First-principles data

| Formula | System | Functional | Remark | σ$_{n}$ at ε = 0% [GPa] | σ$_{n}$ at ε = 3% [GPa] | σ$_{n}$ at ε = 6% [GPa] | σ$_{n}$ at ε = 9% [GPa] | σ$_{n}$ at ε = 12% [GPa] | σ$_{n}$ at ε = 15% [GPa] |
|---|---|---|---|---|---|---|---|---|---|
| Σ43 (335)[1-10] symmetric tilt grain boundary in fcc Cu | laterally clamped tension normal to the boundary at 0 K, bicrystal with 44 sites, least width 2.5 Å, boundary spacing 12 Å, 450 eV energy cutoff, clean bicrystal length as gauge length, tension counted positive | RPBE | the cell's two boundaries interact | -0.4 | 3.9 | 7.0 | 9.5 | 11.5 | 13.1 |